At the Meep, on r2SCAN level, Ag5Cr2F12 in P-1 (gap: HSE06, wavelength: 193, period: 100, width: 30, height: 150) shows an extinction ratio of the wire grid at 193 nm of 5.6 dB and a TM transmittance of the wire-grid polarizer at 193 nm of 68 %. At the r2SCAN, for the best-conducting or the mean polarisation level, Sc4GeS2 in Cmcm (remark: above a zero of ε1 at 1.80 eV that is too damped to count) shows an energy ħω_pl of the lowest plasma resonance (highest-conductivity or mean polarisation) of 17.48 eV. According to HSE06, BeCdGe2P4 in I-4 has a BTE-calculated a-axis lattice thermal conductivity κL at T = 300 K at the HSE06 level of 22.62 W m⁻¹ K⁻¹, a κL along b at 300 K (BTE, HSE06) of 22.62 W m⁻¹ K⁻¹, a lattice thermal cond. κ_latt ∥ c (T = 300 K, HSE06, Boltzmann eq.) of 19.40 W m⁻¹ K⁻¹, a κ-weighted median phonon MFP (HSE06, BTE, 300 K) of 383.8 nm, an isotropic average of κl at 300 K in the absence of isotopic disorder (HSE06 Boltzmann transport calculation) of 23.45 W m⁻¹ K⁻¹ and a 4ph share of the total scattering rate of heat-carrying phonons at 300 K (HSE06 phonon BTE) of 6.7 %. According to r²SCAN, the (20-1) surface of Li2Ta3N5 in C2/m has a γ_surf of 1.33 J m⁻². According to a calculation of effective masses (r2SCAN on HSE06+D3's structure, without spin-orbit coupling), aluminum monoselenide (AlSe) in R3m has a splitting between the spin-up and spin-down conduction band minima of 0.00 eV, a vertical energy gap from the conduction band edge to the next band up of 1.58 eV, a minimum VB1–VB2 splitting over states near the VBM of 1.40 eV, an effective hole mass mh* along the direction of smallest mass of 0.19 m_0, a maximum eigenvalue of the hole effective-mass tensor of 2.66 m_0 and a splitting between the spin-up and spin-down valence band maxima of 0.00 eV. At the the Bethe-Salpeter equation for an X-ray absorption spectrum (on r2SCAN's bands) level, tungsten tetrachloride (WCl4) in C2/m (element: Cl, site: Cl2) (remark: at one of Cl's 3 sites) shows a BSE-calculated cross-section σ at the first peak of the chlorine K-edge NEXAFS spectrum of 0.24 Mb. At the r²SCAN level, Re2SbO6 in C2/c shows a density of 9.01 g/cm^3, an energy above the convex hull of competing phases of -14 meV/atom, a cohesive energy of 5.47 eV atom⁻¹ and a D(EF) of 0.24 per eV per atom. According to r²SCAN, BaSrPb2O6 in Pmc21 has a bulk elastic modulus of 120 GPa.